Computed values

triclinic BiFeO(AsO4) [P-1, No. 2]; r2SCAN+U; average Bader volume of Bi: 19.7 Å³; average Bader volume of Fe: 9.9 Å³; average Bader volume of As: 7.8 Å³; average Bader volume of O: 14.2 Å³
orthorhombic technetium tribromide [Pmmn, No. 59]; r2SCAN+rVV10; average Bader volume of Tc: 14.3 Å³; average Bader volume of Br: 31.6 Å³